trigonal ScInPbBr₆ [No. 149] was studied in PBEsol, where its Debye characteristic temperature from elastic data equals 107.2 K.

Within MACE-MPA-0 (machine-learned potential), monoclinic LaHTeS [No. 6] is found to have a Debye characteristic temperature from elastic data of 187.8 K.